{"compound": "anatase TiO2", "space_group": "I41/amd", "system": "-0.5% uniaxial strain along [100]", "method": "LAK", "optical transition energy (median) [eV]": 5.979, "strain-induced change in total energy [meV per atom]": 0.293, "uniaxial tensile stress (negative in compression) [GPa]": -1.526}
{"compound": "sulfurous anhydride (SO2)", "space_group": "Aea2, orthorhombic", "system": "[100] axis strained uniaxially by +1.6%", "method": "r2SCAN+D3(BJ)", "optical transition energy (median) [eV]": 9.460, "strain-induced change in total energy [meV per atom]": 0.056, "uniaxial tensile stress (negative in compression) [GPa]": 0.262}
{"compound": "magnesium indium chloride MgInCl5", "space_group": "Immm, orthorhombic", "method": "DFT-r2SCAN", "optical transition energy (median) [eV]": 9.422}
{"compound": "K2NaYCl6", "space_group": "R-3", "system": "-1.5% biaxial strain in the (0001) plane", "method": "DFT-r2SCAN", "optical transition energy (median) [eV]": 10.22, "strain-induced change in total energy [meV per atom]": 1.826, "average in-plane normal stress (+ tensile, − compressive) [GPa]": -0.588}
{"compound": "Sr3Ga3Si2SbO14", "space_group": "P321, trigonal", "method": "DFT-r2SCAN", "optical transition energy (median) [eV]": 11.25}
{"compound": "ditantalum pentoxide (Ta2O5)", "space_group": "C2/m, monoclinic", "system": "pressure: 12 GPa", "method": "DFT-r2SCAN", "optical transition energy (median) [eV]": 7.624}
{"compound": "α-Ga2O3", "space_group": "R-3c", "method": "DFT-r2SCAN", "optical transition energy (median) [eV]": 10.64}
{"compound": "KNiO6I", "space_group": "P312, trigonal", "method": "DFT-PBEsol", "remark": "doubtful: two programs disagree under PBEsol", "optical transition energy (median) [eV]": 3.409}